- CH2 adsorbed on Ir(111) already carrying 7.8 CH adsorbates per square nanometre, surface cell area 1.03 nm²: rev-vdW-DF2 shortest bond from adsorbate C to surface Ir 2.08 Å, C-H bond length within the adsorbate 1.10 Å